Simulation summary

## zinc-blende SiGe (F-43m), P on Ge's site next to a vacancy of Si, an ordered alloy, charge 0, spin 1/2, about Cs symmetry, nucleus: Ge with 3 Si at 2.41 to 2.50 Å, 3.64 Å from the atom with the most spin, mean of 2 alike
PBEsol on HSE06 geometries results
remark: rough, as it's sensitive to the k-mesh; the isotropic part lacks core polarization
isotropic ⁷³Ge hyperfine coupling a: -23.4 MHz
axial ⁷³Ge hyperfine coupling b (A∥ = a + 2b): -1.36 MHz

## α-quartz germanium oxide, oxygen divacancy (VO–VO), charge +1, spin 1/2, about C1 symmetry, nucleus: Ge with 3 O at 1.76 to 1.77 Å and 1 Ge at 2.56 Å, 2.56 Å from the atom with the most spin
r2SCAN on HSE06 geometries results
remark: this charge is never the stable one; the isotropic part lacks core polarization
isotropic ⁷³Ge hyperfine coupling a: -259 MHz
axial ⁷³Ge hyperfine coupling b (A∥ = a + 2b): -8.12 MHz

## alpha-aluminium oxide, vacancy–Ge complex (VAl–GeAl), charge +1, spin 3/2, about C3 symmetry, nucleus: Ge with 6 O at 1.86 to 1.94 Å, part of the defect, 3.82 Å from the atom with the most spin
DD-PBE0 on HSE06 geometries results
remark: a state with opposed spins is lower; the ground state is unsure; the isotropic part lacks core polarization
isotropic ⁷³Ge hyperfine coupling a: 0.26 MHz
axial ⁷³Ge hyperfine coupling b (A∥ = a + 2b): -0.03 MHz

## diamond-cubic germanium (Fd-3m, cubic), F–vacancy complex (F_i–V_Ge), at the measured lattice, charge -2, spin 1/2, about C1 symmetry, nucleus: Ge with 4 Ge at 2.46 to 2.52 Å, 2.52 Å from the atom with the most spin
PBEsol on HSE06 geometries results
remark: probably depends on the cell's size; sensitive to the k-mesh; rough, as it's sensitive to the k-mesh; the isotropic part lacks core polarization
isotropic ⁷³Ge hyperfine coupling a: -19.2 MHz
axial ⁷³Ge hyperfine coupling b (A∥ = a + 2b): -2.24 MHz